Simulation summary

Calculations on CuZr₅ScTe₂ (space group Amm2) (element: Te) with r2SCAN+rVV10, harmonic yield a 1D u_rms(Te) at 298 K (r2SCAN+rVV10) of 0.069 Å. With r2SCAN+rVV10, harmonic, we obtain for Cd₂HgTe₂Se (space group Cmc2₁) a 1D u_rms(Te) at 298 K (r2SCAN+rVV10) of 0.153 Å.